First-principles data

Task: estimate the r²SCAN-D4//ωB97X-D3(BJ) result for the pre-reaction complex of the gas-phase ligand exchange WH2(O)F2 + SiH4 → WH3(O)F + SiH3F (singlet) (remark: not checked against measurements).
Answer: relative enthalpy at 298 K (vs. separated reactants) -8.0 kJ mol⁻¹